Computed values

compound & space group & case & functional & remark & isotropic part of the ¹¹⁵In hyperfine interaction [MHz] & anisotropic ¹¹⁵In hyperfine interaction constant b (A∥ = a + 2b) [MHz] \\
\hline
bixbyite In2O3 & Ia-3 & Ag on In's site, charge -1, spin 1/2, on the In site with 6 O at a mean 2.19 Å, about C2 symmetry, nucleus: In with 6 O at 2.15 to 2.23 Å, 3.34 Å from the atom with the most spin, mean of 2 alike & DD-PBE0 on HSE06 geometries & the isotropic part lacks core polarization & -47.0 & 0.64 \\
zinc-blende InP & - & nearest-neighbor $\mathrm{C_{P}}$–$\mathrm{P_{In}}$ pair, charge 0, spin 1/2, about Cs symmetry, nucleus: In with 4 P at 2.56 to 2.57 Å, 6.57 Å from the atom with the most spin & r2SCAN on HSE06 geometries & the isotropic part lacks core polarization; in a test radical the isotropic part was over 25% off the all-electron value & 92.4 & 3.13 \\